Computed values

Compound, Space group, System, Theory, Remark, Result, experiment
GaSF, #58, "Sb at the S position, 1/8 substitution", TASK, doubtful, computed largest eigenvalue gap in the neighborhood of the Fermi level 1.472 eV, -
B8 MgTe, -, -, TM, -, computed largest eigenvalue gap in the neighborhood of the Fermi level 1.003 eV; computed HOMO-LUMO energy gap ΔEHL 1.003 eV, MgTe (phase not stated): band gap 3.5 eV (approximate)